First-principles data

When the (100) surface plane of Rb₂NiAs₂ (space group Cmcm, orthorhombic) (10.2 Å film) is calculated with PET-MAD-S 1.6 (machine-learned potential), the surface energy σ is 0.36 J/m2.

When the (100) surface plane of RhAs (space group Pnma, orthorhombic) (14.1 Å film) is calculated with SevenNet-l3i5 (machine-learned potential), the surface energy σ is 0.99 J/m2.

When the (10-10) surface of Ca2IrZn6 (space group P-3m1) (9.6 Å film) is calculated with DFT-LDA (remark: doubtful: it includes the strain energy of another functional's geometry), the surface energy σ is 1.32 J/m2.

We ran DFT (r2SCAN) on the (110) surface plane of IrPt₄Ni₅ (space group P4/mmm, tetragonal) (7.6 Å film) and found that its surface energy σ is 2.34 J/m2.